Computed values

crystal & space group & experimental value & method & remark & result \\
\hline
PdBrCl & C2/m & - & r²SCAN+rVV10 & - & average volume per atom 24.7 Å³/atom \\
barium magnesium orthosilicate (BaMgSiO4) & P6_3 & - & DFT (r2SCAN) & - & mass per unit volume 4.00 g cm⁻³; formation energy ΔE_cp relative to the most competing phases 22 meV atom⁻¹; cohesive energy (E_coh) 5.99 eV atom⁻¹ \\
KCuSe & P63/mmc & - & r²SCANh & - & calculated band gap E_g 1.26 eV \\
Ir2PrB2 & Fddd & - & DFT (PBE) & - & mass per unit volume 11.87 g cm⁻³; density of states at the Fermi level 0.44 per eV per atom \\
Ba5Te3I4 & C2/m & - & DFT (r2SCAN) & - & average volume per atom 48.4 Å³/atom \\
PdKCsAs2 & Cmcm & - & HSEsol & - & formation enthalpy -0.65 eV atom⁻¹ \\
Co2Ni3Li2O8 & P-1 & - & DFT (r2SCAN) & - & mass per unit volume 5.39 g cm⁻³; formation energy ΔE_cp relative to the most competing phases 72 meV atom⁻¹; cohesive energy (E_coh) 4.68 eV atom⁻¹; density of states at the Fermi level 0.25 per eV per atom \\
Tl2PdEu & Cmcm & - & DFT (PBE) & - & mass per unit volume 10.75 g cm⁻³; formation energy ΔE_cp relative to the most competing phases 13 meV atom⁻¹; cohesive energy (E_coh) 2.85 eV atom⁻¹; density of states at the Fermi level 0.70 per eV per atom \\
BeF2 & P4122 & BeF2 (amorphous, glass): density = 1.982 g/cm³; BeF2 (cristobalite): cohesive energy = 4.94 eV per atom & DFT (r2SCAN) & - & mass per unit volume 2.04 g cm⁻³; cohesive energy (E_coh) 5.34 eV atom⁻¹ \\
In2Rh15La2 & R-3m & - & DFT (r2SCAN) & - & mass per unit volume 10.83 g cm⁻³; formation energy ΔE_cp relative to the most competing phases 86 meV atom⁻¹; cohesive energy (E_coh) 5.22 eV atom⁻¹; density of states at the Fermi level 1.21 per eV per atom \\
HfThN2H2 & I-42d & - & r²SCANh & - & calculated band gap E_g 3.17 eV \\
Zr4CdTl & I41/amd & - & r²SCAN+rVV10 & - & average volume per atom 22.3 Å³/atom \\
Ni2AgRbF6 & R32 & - & DFT (r2SCAN) & - & magnetic moment 0.00 μ_B/atom \\
MoLa2O6 & Ccce & - & DFT (PBE) & - & formation enthalpy -2.94 eV atom⁻¹ \\
Cr2SrSe4 & Imma & - & DFT (r2SCAN) & - & mass per unit volume 5.02 g cm⁻³; formation energy ΔE_cp relative to the most competing phases 86 meV atom⁻¹; cohesive energy (E_coh) 3.89 eV atom⁻¹ \\
PtScSi & Pnma & - & DFT (r2SCAN) & - & rigidity modulus 67 GPa; Young modulus 177 GPa \\
TlSbO3 & I4_132 & - & hybrid DFT (HSE06) & - & calculated lowest direct bandgap 3.16 eV \\
protactinium pentoxide (Pa2O5) & R-3m & - & hybrid DFT (HSE06) & - & calculated band gap E_g 2.89 eV \\
SrZr2N2Br4 & P21/m & - & r²SCAN+rVV10 & - & magnetic moment 0.00 μ_B/atom \\
MnNi3Li4O8 & R-3m & - & DFT (r2SCAN) & the magnetic order is undecided & magnetic moment 0.06 μ_B/atom \\
ZrThI8 & I-4 & - & hybrid DFT (HSE06) & - & calculated band gap E_g 1.76 eV \\
GdHTe & P6_3/mmc & - & DFT (r2SCAN) & - & mass per unit volume 7.81 g cm⁻³; formation energy ΔE_cp relative to the most competing phases 36 meV atom⁻¹; cohesive energy (E_coh) 4.17 eV atom⁻¹ \\
VSiB & Cmcm & - & DFT (PBE) & - & rigidity modulus 188 GPa; Young modulus 440 GPa \\
calcium sulfate (CaSO4) & P-6m2 & - & hybrid DFT (HSE06) & - & calculated lowest direct bandgap 5.14 eV \\
TiFeLiO4 & Cm & TiFeLiO4 (spinel, Fd-3m): saturation moment per atom = 0.02 μB (quenched from 1000 °C) & r²SCAN+U & the magnetic order is undecided & magnetic moment 0.36 μ_B/atom \\
Cs2Pt3S4 & Fmmm & - & r²SCAN+rVV10 & - & mass per unit volume 6.90 g cm⁻³; formation energy ΔE_cp relative to the most competing phases -18 meV atom⁻¹; cohesive energy (E_coh) 4.46 eV atom⁻¹ \\
GaCoLu & Pnma & - & DFT (r2SCAN) & - & average volume per atom 16.4 Å³/atom \\
AlMnLi2Te4 & I-4 & - & DFT (PBE) & - & average volume per atom 30.5 Å³/atom \\
FeLu2S4 & I4_1/amd & - & DFT (r2SCAN) & - & magnetic moment 0.00 μ_B/atom \\
VCrKF6 & P6_3mc & - & r²SCAN+U & - & average volume per atom 15.4 Å³/atom \\
Pd2PtSn & P4/mmm & - & DFT (r2SCAN) & - & average volume per atom 16.1 Å³/atom \\
NiSrF6 & R-3m & - & hybrid DFT (HSE06) & - & B (HSE06) 56 GPa; shear modulus (HSE06) 22 GPa; HSE06 Young's modulus 58 GPa \\